DFT results

gas-phase dissociative electron attachment e⁻ + Nb(O)Me2 → NbMe2 + O⁻ / r2SCAN-D4//ωB97X-D3(BJ) (remark: not checked against measurements) / thermochemical threshold at 0 K 6.35 eV
the reaction Al(CH3CH(CH2)CH3)2F* → Al(CH3CH(CH2)CH3)2* + F* on Al/Co-terminated CoAl(110) / harmonic transition-state theory on RPBE//rev-vdW-DF2 (remark: only an estimate, as no saddle converged) / 200 °C forward rate constant, log10(k/s⁻¹) 7.3 / 300 °C forward rate constant, log10(k/s⁻¹) 8.4 / 400 °C forward rate constant, log10(k/s⁻¹) 9.1 / log10 of the reverse rate constant in s⁻¹ at 300 °C, per site at unit coverages 12.2 / log10 of the reaction probability per gas-surface collision at 300 °C -9.8
β-Si3N4 (10-10) surface without adsorbates, Al atom (in CH3Al; bonded to C, and to 3 N of the surface) of reacted AlMe2Cl (split into CH3Al (on N), CH3 (on Si) and Cl (on Si)), θ = 0.76 nm⁻² / PBEsol ΔSCF on r2SCAN+rVV10 geometries (remark: not checked against measurements; other products may be lower) / ΔBE(Al 2p3/2) vs. Al bonded to 2 C and Cl in AlMe2Cl(g) -0.89 eV
reaction CHC* → CH* + C* on Ni/Si-terminated NiSi(010) (axes b < a < c) / rev-vdW-DF2 (remark: not checked against measurements) / reaction energy E_rxn, non-interacting separate adsorbates -0.16 eV
reaction NH* + O* → OH* + N* on Si-terminated C49-TiSi2(021) (axes a < c < b) / harmonic transition-state theory on RPBE//rev-vdW-DF2 (remark: the barrier may be too low, as DFT didn't follow the whole path) / common logarithm of the rate constant of the forward reaction in s⁻¹ per site, at 200 °C and unit coverages 2.6 / common logarithm of the rate constant of the forward reaction in s⁻¹ per site, at 300 °C and unit coverages 4.4 / common logarithm of the rate constant of the forward reaction in s⁻¹ per site, at 400 °C and unit coverages 5.7 / log10 of the reverse rate constant in s⁻¹ at 300 °C, per site at unit coverages 6.5
amorphous InGaZnO4 of low density (4.75 g/cm³), O atom (of those within 4 Å) whose 1s level changes most at an O vacancy (charge +2) / HSE06 ΔSCF on r2SCAN geometries (remark: not checked against measurements; a learned potential made the glass; without the cell's charged background, about 0.2 eV higher per unit of positive charge; some sites aren't minima in HSE06; some sites include a lasting rearrangement of the glass) / ΔBE(O 1s) vs. the defect-free film's O mean, avg. of the 4 sites bonded to 1 In + 2 Ga 0.95 eV / mean O 1s core-level binding-energy shift over the 5 sites bonded to 1 In, 1 Ga and 1 Zn (relative to the O mean in the defect-free film) 0.59 eV
aq. reaction producing HCl + GeH(OH)(GeH3)2 from HOCl + GeH2(GeH3)2, purely implicit solvation in pure water, undissociated molecules at 1 M / r2SCAN-D4/SMD//B3LYP-D4 (remark: checked against only a few measurements) / reaction free energy at 25 °C -266.4 kJ/mol
dissociation of an isolated MoHF3 molecule into MoHF2 and F⁻ upon capture of a free electron / CCSD(T)//ωB97X-D3(BJ) (remark: not checked against measurements) / thermochemical threshold at 0 K 1.83 eV
B20 cobalt monosilicide / TASK (remark: not checked against measurements) / Sharvin conductance per unit area through the (001) plane 0.0649 ×10¹⁵ S/m² / Sharvin conductance per unit area through the (110) plane 0.0657 ×10¹⁵ S/m² / Sharvin conductance per unit area through the (111) plane 0.0674 ×10¹⁵ S/m² / mean ballistic G/A, averaged over all planes 0.0658 ×10¹⁵ S/m²
aqueous cleavage of the In-O bond of [In(OH)3-OSi(OH)3]⁻ (a cluster model of a silicate of In) by H2O2 (keeping its O-O bond), 3 additional explicit H₂O, etchant at 1 mol L⁻¹, path starting with binding of the new group at the metal center / LC-ωPBE-D3(BJ)/SMD//B3LYP-D4 (remark: this method missed its lab check; the change with temperature is unreliable; the metal has fewer neighbors than in many solids, so may react far more easily than its film; the metal may hold too few waters; ωB97M-V's barriers on metals are below measured ones; forms with a further bridge, which can be much lower, were left out) / log10 of the Eyring rate constant per bond (s⁻¹) at 80 °C and 1 M etchant 6.0
Si2 adsorbed on Ir(211) / RPBE//rev-vdW-DF2 (remark: the same calculation in rev-vdW-DF2 missed its lab check; some starts fell apart, so it may be short-lived) / formation energy with SiH4(g) and H2(g) as reference states -2.79 eV
unpassivated clean GaSb(110) surface, reaction GaCH3(g) → GaCH3* (adsorption of a growth species), surface cell area 1.58 nm² / rev-vdW-DF2//r2SCAN+rVV10 (remark: not checked against measurements) / E_ads (negative for exothermic adsorption) -1.56 eV
amorphous In-Ga-Zn oxide (In:Ga:Zn = 4:2:3), Zn atom (bonded to 4 O; 3.62 Å from the defect) at an O vacancy (charge 0; the missing O was bonded to 3 In and 1 Zn; nearest metals In at 1.8 Å, Zn at 1.8 Å, In at 2.5 Å, In at 3.1 Å and Zn at 3.6 Å) / r²SCAN (remark: such values missed their lab check; a learned potential made the glass) / nuclear quadrupole coupling constant C_Q of ⁶⁷Zn -22.3 MHz / quadrupole asymmetry parameter η 0.42
hydrogen-passivated Si0.5Ge0.5(100)-2×1 surface (one H on each dimer atom), C atom (in C5H13AlO; bonded to H, O and 2 C) of reacted AlMe2(OiPr) (inserted into a surface Ge-Si bond), θ = 0.82 nm⁻² / HSE06 ΔSCF on r2SCAN+rVV10 geometries (remark: not checked against measurements; one random arrangement of the alloy; other products may be lower; less sure, as electrons probably drifted into a level that the hole pulls down) / C 1s XPS chemical shift vs. C bonded to H, O and 2 C in gaseous dimethylaluminium isopropoxide -0.03 eV
free-standing (-111) slab of monoclinic (P21/c) ZrO2 with 5 cation layers, H2O adsorbed on both faces, 1 per 44 Å² on each / r2SCAN+rVV10 (remark: not checked against measurements) / E − E_ref (ref.: bulk monoclinic P21/c with isolated H2O at 0 K) 221.4 meV per cation
V_O defect in the interface region of a-HfO2 on a-InGaZn4O7, 0.6 Å into the amorphous InGaZn4O7 from interface 1, total charge 0, reaction: the O vacancy + H2 → 2 H on its cations / RPBE (remark: one path at one site in one model; the H2 is bound to the site; the products have a lower arrangement; not checked against measurements) / activation energy of the reverse reaction 1.40 eV
wurtzite InN (P63mc), Sn on In's site, charge +1, no free-carrier scattering, 1e20 defects/cm³, 300 K, relaxation-time approximation / HSE06 (partly with r2SCAN force constants) + T-matrix and Boltzmann transport (remark: the same calculation in r2SCAN missed its lab check on dopants that give free carriers; the defect's scattering is probably a little low) / cut-off frequency below which phonon modes account for 50% of the lattice heat conduction 2.3 THz / Λ_ph at 50% cumulative κ_ph 250 nm
α-cristobalite SiO2(101) with 4.9 single silanols per nm², reaction Al-O-H* + HfCl4 → Al-O-HfCl3* + HCl (next cycle's ligand exchange; following O-H* + AlMe3 → O-AlMe2* + CH4 and then O-AlMe2* + H2O → O-AlMe(OH)* + CH4 and then O-AlMe(OH)* + H2O → O-Al(OH)2* + CH4; the grafted Al is bonded to one O and one OH of the surface), 1.63 nm² cell / transition-state theory on r2SCAN+rVV10 (remark: this method missed its lab check on barriers; the products lie above the transition state) / log10 of the rate constant in s⁻¹ from the adsorbed state at 100 °C -0.2 / log10 of the rate constant in s⁻¹ from the adsorbed state at 200 °C 2.7 / log10 of the rate constant in s⁻¹ from the adsorbed state at 300 °C 4.6 / log10 of the rate constant in s⁻¹ from the adsorbed state at 400 °C 5.9
aqueous-phase H3O⁺-promoted hydrolysis of the Si–N linkage in a Si(OSiH3)2(NH2)-NHSiH3 cluster representing silicon oxynitride, 3 added explicit waters, c(etchant) = 1 mol/L, along the associative path / LC-ωPBE-D3(BJ)/SMD//B3LYP-D4 (remark: this method missed its lab check; ωB97M-V's Si-N barriers are far below those from measured etch rates) / Gibbs free energy barrier at 25 °C (largest rise from the reactants or any preceding minimum) 26.2 kJ/mol / log10 of the Eyring rate constant per bond (s⁻¹) at 25 °C and 1 M etchant 8.2
gaseous TiHF2, name: difluorohydridotitanium / ωB97M-V without VV10//ωB97X-D3(BJ) / μ_tot 1.19 D
clean (110) surface of molybdenum, (cyclopentadienyl)tris(dimethylamido)hafnium adsorbed, 1.12 nm² surface unit cell / r2SCAN+rVV10 / nearest-neighbour distance from the molecule's Hf to surface Mo 3.03 Å / nearest-neighbour distance from the molecule's N to surface Mo 2.26 Å / largest Hf-N bond stretch on adsorption 8 % / net QTAIM (Bader) charge of the adsorbed species -0.51 e
ligand-exchange equilibrium [Y(H2O)8]³⁺ + C2H4NO2⁻ ⇄ [Y(C2H4NO2)(H2O)6]²⁺ + 2 H2O in aqueous medium, ligand, in any protonation state: glycinate / LC-ωPBE-D3(BJ)/SMD//B3LYP-D4 with no outer waters (remark: the same calculation in ωB97M-V/SMD missed its lab check; the method's mean absolute error on like measurements is 8.8 log units) / lg K for complex formation at 25 °C 11.3
GaCl3(ads) on surface-fluorinated α-phase Al2O3(0001) with 15.3 bridging F per 100 Å², coverage 0.73 × 10¹⁴ cm⁻², molecular state / rev-vdW-DF2//r2SCAN+rVV10 (remark: not checked against measurements; counts from the monomer, though the vapour can be largely dimers) / adsorbate binding energy E_b (more negative = stronger binding) -0.31 eV
perovskite-phase SrTiO3 with Hf occupying 1 of the Ti sites in 4 formula units, P4 film in (001) orientation, strained -2% along both in-plane directions / LDA (remark: not checked against measurements; for one orientation of the dopants) / strain energy referenced to the fully relaxed, stress-free cell 23.3 meV per formula unit / ½(σ_11 + σ_22) in the film plane (positive when tensile) -4.7 GPa